Calculated properties

ordered Ga0.25Al0.75As [P-43m, no. 215] | r²SCAN | volumetric mass density: 4.10 g/cm³ | signed distance to the hull of all other phases (positive above): 3 meV atom⁻¹ | cohesive energy per atom: 3.71 eV/atom